Computed values

GdSI, bismuth atom occupying a sulfur lattice site (Bi_{S}) in a sheet, 1 in 12 by HISS → calculated energy gap between occupied and unoccupied states 1.341 eV, maximum local spin moment 7.040 μ_B
ordered In₀.₂₅Ga₀.₇₅As₀.₇₅Sb₀.₂₅ [No. 6], carbon atom occupying an arsenic lattice site (C_{As}) (next to 3 Ga and 1 In), 1 in 12 by DFT-HSE06 → calculated energy gap between occupied and unoccupied states 0.000 eV
cubic K3Bi [Fm-3m], Si substituting for Bi, 1 in 8 by r²SCAN+D4 → calculated energy gap between occupied and unoccupied states 0.000 eV
La4Zn3Bi8 [Fmm2], neutral Bi vacancy (site 2 of 3), 30-atom cell by DFT-HSE06 → calculated energy gap between occupied and unoccupied states 0.000 eV
Cu2MnGeS4 [I-42m] by optPBE-vdW → calculated energy gap between occupied and unoccupied states 0.093 eV
ordered In₀.₅Al₀.₅As₀.₆₂₅Sb₀.₃₇₅ [No. 8], neutral antisite antimony on the indium sublattice (Sb_{In}) (site 3 of 4), 32-atom cell by vdW-DF-C09 → calculated energy gap between occupied and unoccupied states 0.000 eV
ordered Mg₀.₇₅Cd₀.₂₅O [No. 31], copper atom occupying a cadmium lattice site (Cu_{Cd}), 1 in 4 by DD-PBE0 → calculated energy gap between occupied and unoccupied states 4.876 eV, total magnetic moment per cell 1 μ_B, maximum local spin moment 0.816 μ_B
YVO4 [I41/amd], Pt substituting for Y, 1 in 6 by DFT-r2SCAN → calculated energy gap between occupied and unoccupied states 0.831 eV
Ra₂Sn [No. 225], neutral antisite tin on the radium sublattice (Sn_{Ra}), 24-atom cell by r²SCAN+SOC → calculated energy gap between occupied and unoccupied states 0.162 eV
B8N3P4As [Pmm2], Ge substituting for B (site 1 of 6), 1 in 32 by DFT-r2SCAN → calculated energy gap between occupied and unoccupied states 0.120 eV
Sb₄Te₃ [No. 166], iridium atom occupying an antimony lattice site (Ir_{Sb}) (3-fold site), 1 in 16 by DFT-HSE06 → calculated energy gap between occupied and unoccupied states 0.040 eV
Hf₃Pt₂Se₁₀ [No. 12], iodine atom occupying a selenium lattice site (I_{Se}) (site 5 of 5), 10% I by DFT (LDA) → calculated energy gap between occupied and unoccupied states 0.000 eV
ZrSSe [No. 156], arsenic atom occupying a selenium lattice site (As_{Se}) (site 4 of 4), 25% As by RS-DDH → calculated energy gap between occupied and unoccupied states 0.000 eV
In₅GaAs₄Sb₂ [No. 25] by DFT-r2SCAN → calculated energy gap between occupied and unoccupied states 0.000 eV
Cu₂HgGeS₃Se [No. 8], arsenic atom occupying a selenium lattice site (As_{Se}), 1 in 4 by DFT-PBEsol → calculated energy gap between occupied and unoccupied states 0.000 eV
Sr₂As [No. 139], bismuth atom occupying an arsenic lattice site (Bi_{As}), 1 in 10 by DFT-PBEsol → calculated energy gap between occupied and unoccupied states 0.000 eV